First-principles data

| formula | case | theory | remark | VBM relative to wurtzite, aligned at the anions [eV] | lowest unoccupied level relative to that of the wurtzite phase, aligned at the anions [eV] |
|---|---|---|---|---|---|
| layered hexagonal (held flat) Al0.67Sc0.33N with Ca on 4.17% of the cation sites and Si on 4.17% of the cation sites | stress-free, one quasi-random Al28Sc16Si2Ca2N48 cell | HSE06 on r2SCAN+rVV10 geometries | not checked against measurements | 0.94 | -0.46 |